MgHfRhPt (F-43m, #216) by DFT (r2SCAN) → absorption of a small sphere in water (400 to 700 nm) 23 μm²/μm³, absorption of a small sphere in water (700 to 1350 nm) 6.4 μm²/μm³